Formula; Space group; Case; Method; Remark; Result; lab value
LuI₃ (lutetium(III) iodide); P6₃/m, #176; -; HSE06+D3; -; "lattice constant a 10.48 Å; lattice constant c 3.932 Å; density 4.936 g/cm³; mean distance to the nearest neighbour 3.005 Å; shortest distance from I to its first shell of neighbours 3.005 Å; longest distance from I to its first shell of neighbours 3.005 Å"; LuI3 (BiI3 type, R-3): density = 5.6 g/cm³ (single crystal)
Mn8Ge; I4/mmm; -1.6% biaxial strain in the (001) plane; r²SCAN; -; volume 10.7 Å³/atom; -
N₂O (laughing gas); Pnma, #62; at 6 GPa; LDA; doubtful; hole mass (harmonic mean over directions) 3.404 m_e; -
U₃O₈ (triuranium octaoxide); Cmmm, #65; started as Cmmm; optB86b-vdW+U; -; largest spin moment on one atom 1.061 μB; -